Computed values

We ran ωB97M-V/SMD//B3LYP-D4 on Si–O bond cleavage in Si(OH)₃-OSn(OH)₃ (tin silicate cluster model) by OH⁻ in aqueous solution (3 additional explicit H₂O, etchant at 1 mol L⁻¹, associative reaction path) (remark: this method missed its lab check; includes the metal's uptake of water; the metal may hold too few waters; forms with a further bridge, which can be much lower, were left out) and found that its reactant complex (RC) electronic energy relative to infinitely separated reactants is -180.4 kJ/mol, its E_el(TS1) − E_el(separated reactants) for Si–O bond formation with 2 H transfers is -65.6 kJ/mol, its electronic energy ΔE of the addition intermediate referenced to the free reactants is -134.5 kJ/mol, its electronic energy change from the isolated reactants to transition state 2 (Si-O bond dissociation) is -123.9 kJ/mol and its relative electronic energy of the product complex (separated reactants set to zero) is -168.2 kJ/mol.
We ran ωB97M-V/SMD//B3LYP-D4 on the scission of the Si-N bond of Si(NH₂)₃-N(SiH₃)₂ (a Si3N4 model cluster) by NH₂O⁻ in aqueous solution (3 additional explicit H₂O, etchant at 1 mol L⁻¹, associative reaction path) (remark: this method missed its lab check) and found that its reactant complex (RC) electronic energy relative to infinitely separated reactants is -37.5 kJ/mol, its electronic energy of transition state 1 (silicon–oxygen bond formation) referenced to the infinitely separated reactants is 20.8 kJ/mol, its electronic energy ΔE of the addition intermediate referenced to the free reactants is -47.7 kJ/mol, its electronic energy change from the isolated reactants to transition state 2 (Si-N bond dissociation) is -12.9 kJ/mol and its relative electronic energy of the product complex (separated reactants set to zero) is -68.5 kJ/mol.